{"formula": "AuSn2", "sg": "Pnnm", "case": "+4.5% biaxial strain in the (010) plane, other dimensions held", "xc": "PET-OMat-S (machine-learned potential)", "remark": "doubtful: it relaxed to a cell whose proportions differ from the given one's by over 8%", "lowest q = 0 optical phonon frequency ν_opt (minus sign if imaginary) [cm^-1]": 31.84}
{"formula": "ZrAg5", "sg": "P4/mmm", "xc": "DFT-HSE06", "average DOS within approximately ±0.4 eV of the Fermi level [states/eV per atom]": 0.459}